{"formula": "starkeyite (MgSO4·4H2O)", "xc": "r²SCAN+rVV10", "calculated band gap [eV]": 6.10}